Simulation summary

- ZrTi3Si4 [Pmmm, #47]: PET-OMAD-S (machine-learned potential) mean atomic volume 15 A^3/atom
- LaAgOS [P3m1, #156], [1-100]–[0001] shear strain: +4.5%: PW91 E_strained − E_unstrained 1.303 meV atom⁻¹, shear stress τ 0.414 GPa
- Ba2TiVS6 [P-3m1, #164]: DFT (PBEsol) (remark: doubtful) density of states N(E) averaged over approximately E_F ± 0.2 eV 0.335 states/eV per atom
- ZnHfO3 [R3c]: DFT (PBEsol) (remark: without LO-TO splitting) ω_max(Γ) 757 cm^-1
- AgCuS [P4/nmm], +3.6% biaxial strain in the (100) plane: DFT (PBEsol) (remark: doubtful) density of states N(E) averaged over approximately E_F ± 0.2 eV 0.090 states/eV per atom
- WS2 [P-3m1, #164], 3 GPa: DFT (PBEsol) density of states N(E) averaged over approximately E_F ± 0.2 eV 0.374 states/eV per atom, average band velocity magnitude at E_F 4.575 10⁵ m/s
- KLaTi2O6 [P4/mmm, #123], at the lattice parameters of KLaHf2O6: r2SCAN meta-GGA nearest-neighbor distance averaged over all atoms 2.210 Å, mean distance between the titanium site and the 6 closest atoms 2.062 Å
- γ-InSe [R3m]: PBE+D3 mean atomic volume 30 A^3/atom
- InAl2As2Sb [Cm, #8], at the lattice parameters of GaAl2As2Sb: DFT (PBE) calculated bandgap energy 1.0 eV
- CsGeVO4 [Pnma]: PBE+U mean atomic volume 20 A^3/atom
- Al5InN6 [P31m, #157]: DFT (PBE) mean atomic volume 11 A^3/atom
- Nb5B6 [Cmmm, #65]: DFT (PBE) density of states N(E) averaged over approximately E_F ± 0.4 eV 0.282 states/eV per atom